At the PBEsol+SOC level, YScAu4 (P4/mmm) shows a plasma energy (a) of 4.5 eV and a plasma energy (c) of 3.7 eV. According to r2SCAN, MnPd2 (Pnma) has a highest mode slope of 3.2 cm-1/GPa, a highest mode Gruneisen parameter of 2.25, a least Gruneisen parameter of modes from 50 cm-1 of 1.6 and a bulk modulus of 153 GPa. According to HSE06+SOC, free carriers (electrons) in diantimony trisulfide (P-1, triclinic) has a Seebeck coefficient at 300 K (doping 1e+18 per cm³) of -459 μV/K, a Seebeck coefficient at 300 K (doping 1e+19 per cm³) of -264 μV/K, a Seebeck coefficient at 300 K (doping 1e+20 per cm³) of -102 μV/K and a Seebeck coefficient at 300 K (doping 1e+21 per cm³) of -30 μV/K. According to r2SCAN, CrP2O8 (C2/c, monoclinic) has a nearest neighbours (O–O) of 1.47 Å, a nearest neighbours (P–O) of 1.50 Å and a nearest neighbours (Cr–O) of 1.87 Å.